Computed values

compound & space group & system & functional & energy relative to the R32 ordering with 75% unlike pairs [meV per atom] \\
\hline
AlGaO$_3$ & R32 & R32 site ordering, fraction of unlike pairs = 12% & DFT-PBEsol & -0.322 \\